r2SCAN-L gives Y3GeC [Pm-3m, No. 221] a calculated energy band gap of 0.00 eV.
r²SCAN predicts that KLiPdCl6 [P312, No. 149] (biaxially strained by -1.6% in the (11-20) plane) has an energy relative to the unstrained structure of 1.056 meV per atom and an average in-plane stress (tensile positive) of -0.395 GPa.
DFT-LDA gives Ti3S2Se3Te [P3m1, No. 156] an E_f of -1.25 eV/atom.
PET-OMAD-S (machine-learned potential) gives InSbTe4 [C2/m, No. 12] (remark: without LO-TO splitting) a highest-frequency Γ mode without LO–TO splitting of 160 1/cm.
DFT-LDA predicts that Cd4ZnSTe4 [R3m, No. 160] (biaxially strained by -1.5% in the (11-20) plane) has an energy relative to the unstrained structure of 3.455 meV per atom and an average in-plane stress (tensile positive) of -1.209 GPa.
DFT-LDA gives PdCu4In [F-43m] an average volume per atom of 12.9 Å3/atom.
GGA-PBEsol predicts that SrAuZnGa2 [I-4m2, No. 119] has a wavenumber of the lowest-lying optical phonon at the Brillouin zone centre (negative if imaginary) of 34.38 1/cm.
MACE-MPA-0 (machine-learned potential) predicts that MgHgSn2P4 [I-4] (+1.6% uniaxial strain along [001], other dimensions held) has an energy relative to the unstrained structure of 1.638 meV per atom and a uniaxial stress σ (positive in tension) of 1.249 GPa.
SevenNet-l3i5 (machine-learned potential) predicts that Cu3Al [P4/mmm] has an E_f of -0.20 eV/atom. Experiment gives Cu3Al (phase not stated) a formation enthalpy of -16.8 kcal/mol (298 K).
GFN1-xTB (tight binding) predicts that zinc-blende GaN [F-43m] (+3.6% shear strain between [110] and [001]) has an energy relative to the unstrained structure of 3.641 meV per atom and a shearing stress (τ) of 2.503 GPa.
LAK gives YRh2NiB [P4/mmm, No. 123] (-2% strain applied along the [100] axis) an average DOS within approximately ±0.2 eV of the Fermi level of 0.066 states/eV per atom.
HSE gives PbZnSe2 [P63mc, No. 186] a calculated energy band gap of 1.49 eV.